DFT results

We ran DFT (r2SCAN) on a-InGaZnO (In:Ga:Zn = 3:2:1) with one O atom replaced by F (charge +1, as a fluoride ion, with F bonded to Ga at 1.97 Å, In at 2.20 Å, Zn at 2.30 Å, Zn at 2.40 Å) (remark: a learned potential made the glass) and found that its highest harmonic LVM wavenumber of the defect in a rigid host is 381 cm^-1 and its net atomic charge of that F from Bader analysis is -0.80 e.